When 1T-TiS2 is calculated with vdW-DF3-opt1, the DOS within ~0.2 eV of E_F is 0.190 states/eV per atom and the mean Fermi velocity ⟨v_F⟩ is 3.080 10⁵ m/s.
We ran r2SCAN on RbSrRhF6 (P312, No. 149) and found that its ΔE_f is -2.82 eV per atom.
We ran PBEsol on CsRbNa2Se2 (P4mm, No. 99) and found that its orientationally averaged refractive index in the long-wavelength limit is 2.032 and its refractive index difference n_e − n_o is -0.007.
We ran HSE06 on RuIr3Ga4 (Im-3m) and found that its theoretical E_gap is 0.00 eV.
We ran SevenNet-0 (machine-learned potential) on RhPdAg4 (Pmmm, No. 47) (remark: without LO-TO splitting) and found that its top zone-centre optical mode is 181 1/cm.
We ran WC on B3P2Sb (P3m1) (+0.75% biaxial strain in the (0001) plane) and found that its theoretical E_gap is 0.31 eV.
We ran r2SCAN on HfTi2Al4 (I4/mmm, No. 139) and found that its phonon contribution to the basal-plane electrical resistivity at 300 K is 39.00 μΩ-cm, its c-axis electron-phonon resistivity at 300 K is 20.25 μΩ-cm, its electron-phonon coupling constant λ is 0.398 and its electron mean free path λ (300 K) is 4.752 nm.
We ran HSE06 on Be2CdZn3Te6 (P3m1) (+1.5% shear strain between [1-100] and [11-20]) and found that its theoretical E_gap is 2.15 eV.
When CoNiCuAl2 (P3m1, No. 156) (+4.5% shear strain between [0001] and [1-100]) is calculated with PBEsol, the DOS within ~0.2 eV of E_F is 0.569 states/eV per atom, the strain energy per atom is 4.154 meV/atom and the shear stress τ is 2.320 GPa.
We ran SevenNet-l3i5 (machine-learned potential) on CaPt3B (P4mm, No. 99) and found that its ΔE_f is -0.73 eV per atom.
We ran HSE03 on MnAu5 (Cmmm, No. 65) and found that its DOS within ~0.2 eV of E_F is 0.286 states/eV per atom, its spin polarization near E_F is -14.41 % and its maximum spin magnetic moment on a single atom is 4.608 Bohr magnetons.
When Mg3Hg2SSe4 (R3m, No. 160) is calculated with PET-OMAD-S (machine-learned potential) (remark: without LO-TO splitting), the top zone-centre optical mode is 347 1/cm.